Compound, Symmetry, System, Theory, Result
C11b PdTi2, -, "(110) biaxial strain, ε∥ = +1.5%, ε⊥ = 0", hybrid DFT (HSE06), density of states within about 0.2 eV of the Fermi energy 0.492 states/eV per atom; Fermi velocity averaged over the Fermi surface 5.449 10⁵ m/s; E_strain 7.758 meV atom⁻¹; avg. in-plane stress (+ = tension) 4.922 GPa
AlBGaInP4, Pm, -, HSE12s, calculated min. direct gap 1.216 eV
Pd7Te, Fm-3m, -, hybrid DFT (HSE06), density of states within about 0.2 eV of the Fermi energy 0.846 states/eV per atom
AlBrCs2F5Na, I4mm, -, r2SCAN+D3(BJ), average volume per atom 20 Å³/atom
BaMg5P4, P-3m1, +1.5% uniaxial strain along [1-100], DFT-PBEsol, E_strain 1.060 meV atom⁻¹; applied uniaxial stress (σ > 0 for tension) 1.033 GPa
Hg2MgPbS4, I-42m, -, DFT-PBEsol, calculated bandgap energy 0.8 eV
MgSe3Te2Zn4, R3m, -, DFT (r2SCAN), harmonic mean of the directional hole effective masses 0.300 m_e
AuK5Sb2, R-3m, -, hybrid DFT (HSE06), density ρ 3.538 g cm⁻³; average distance from each atom to its closest neighbor 3.242 angstrom; unit cell dimension a 5.976 angstrom; lattice constant c 28.95 angstrom; mean distance between the Sb site and its first-shell neighbors 2.649 angstrom